Calculated properties

[r²SCAN] tetragonal CeThO4 (P4/mmm): bulk elastic modulus = 194 GPa
[r²SCAN+rVV10] monoclinic In3F5 (Pm): bulk elastic modulus = 58 GPa
[HSE] CuCdAlS3 (Cm): calculated bandgap energy = 1.9 eV
[HSE] KBiMgIrO6 (R3) (remark: the magnetic order is undecided): maximum local magnetic moment = 1.14 μ_B, magnetisation μ_0M = 0.00 T, lowest energy among non-FM spin configurations, referenced to FM = -43 meV per magnetic atom
[r²SCAN+U+rVV10] monoclinic KV3Si6O17 (C2/m): net magnetic moment μ = 0.0 Bohr magnetons per atom
[r²SCAN+rVV10] tetragonal Nb2MoTe4 (P4/m): net magnetic moment μ = 0.0 Bohr magnetons per atom
[r²SCAN] Tb4FeNi3C3 (Ama2) (remark: 4f moments left out): net magnetic moment μ = 0.0 Bohr magnetons per atom
[r²SCAN] trigonal Cd4Sb2O9 (P-3c1): cell volume per atom = 13 Å3/atom